[DFT (r2SCAN)] ZrMnB4 [P6/mmm]: crystallographic density Dx = 5.80 g/cc, decomposition energy ΔEd (compound minus competing phases) = 35 meV/atom, crystal binding energy relative to isolated atoms = 6.28 eV atom⁻¹, DOS at the Fermi level = 0.11 per eV per atom
[r2SCAN+U] Nb₁₁VO₁₂ [I4/mmm, #139]: crystallographic density Dx = 7.07 g/cc, decomposition energy ΔEd (compound minus competing phases) = 14 meV/atom, DOS at the Fermi level = 0.29 per eV per atom
[DFT (r2SCAN)] ordered Mg₀.₅Zn₀.₅O [Pmc2₁, #26], (010)-oriented surface: surface energy γ = 1.16 J m⁻²
[DFT (r2SCAN)] SrPtAs₂ [P2₁/c, #14]: heat of formation = -0.93 eV atom⁻¹